Simulation summary

When solid C8H12GeO8 (SMILES CC(=O)[O][Ge]([O]C(C)=O)([O]C(C)=O)[O]C(C)=O) (molecular crystal, space group P-421c, 2 formula units per primitive cell, hypothetical packing copied from the Si analogue) is calculated with rev-vdW-DF2, the ⟨Ge–O⟩ is 1.806 Å, the shortest intermolecular O···H distance is 2.28 Å, the shortest intermolecular O···C distance is 3.29 Å and the shortest intermolecular C···H distance is 3.00 Å.